compound  symmetry  theory  remark  formation energy [eV per atom]
SnZnCdO₄  Pmma  GGA-PBEsol  -  -1.49
AlFe₂Ta  P4/mmm  WC  -  -0.40
tungsten digermanide  I4/mmm  HSE  doubtful: it includes the strain energy of another functional's geometry  0.06
In3Al2Ga2P2As5  Cm  GGA-PBEsol  -  -0.30
AuNiZr₂  Pmc2₁  HSE  -  -0.46
In₃CdZn₂Ba₆  Immm  HSE  -  -0.33
AgAsF₄  Pmn2₁  GGA-PBEsol  -  -1.59
FeAuClBr₃  P1  MACE-MPA-0 (machine-learned potential)  doubtful: it relaxed to a cell whose proportions differ from the given one's by over 8%  -0.57
Sn₃Au₃Cu₄Ag₂  P3m1  PET-OMat-S (machine-learned potential)  -  0.04
Ga3Al5N7Sb  P3m1  GGA-PBEsol  -  -1.01
Ge₂SeTe  Cm  LAK  doubtful: it includes the strain energy of another functional's geometry  0.00
Ba2TlNbO6  Fm-3m  HSE  -  -2.46
D1a Ni₄W  -  revTPSS  doubtful: it includes the strain energy of another functional's geometry  -0.10
CuCo₃Zr₈  C222  r2SCAN-L  doubtful: it includes the strain energy of another functional's geometry  -0.19
ZrHfSr₂P₄  Imma  GGA-PBEsol  -  -1.10
Pb₅Se₅Te  C2/m  MACE-MPA-0 (machine-learned potential)  -  -0.37
Cu5SnSi  P4/mmm  LDA  doubtful: it includes the strain energy of another functional's geometry  0.06
CuAgBrI  P3m1  GGA-PBEsol  -  -0.33
Sn₇Ge₄Si  P3m1  PET-OMat-S (machine-learned potential)  -  0.09
Pd₇NiZr₄Mg₄  Cm  SevenNet-0 (machine-learned potential)  -  -0.61
AgScSe2  P3m1  LDA  doubtful: it includes the strain energy of another functional's geometry  -1.02
IrLu₅LaS₂  Amm2  HSE  doubtful: it includes the strain energy of another functional's geometry  -0.91
Al₃Zn₂CoY₃  P-62m  MS-B86bl  -  -0.48
Co₃Ru  P-6m2  OFR2  -  0.13
AlTi₄C₂O  P-6m2  r2SCAN+rVV10  -  -1.44
AlGaSSe2  Cc  vdW-DF3-opt1  doubtful: it includes the strain energy of another functional's geometry  -0.78
ReHfS₂Se₂  P-3m1  LDA  doubtful  -0.90
MnCdSi  P4/nmm  r²SCAN  -  0.01
C₆H₁₂N₂O₄Sn  C2/c  HSE  doubtful: it includes the strain energy of another functional's geometry  -0.48
Ni₄Zr₂HfGe₄  Immm  vdW-DF2  doubtful: it includes the strain energy of another functional's geometry  -0.41
cubic CuZrF₆  -  GGA-PBEsol  -  -2.86
CdMgSi₂As₄  I-4  MACE-MPA-0 (machine-learned potential)  -  -0.22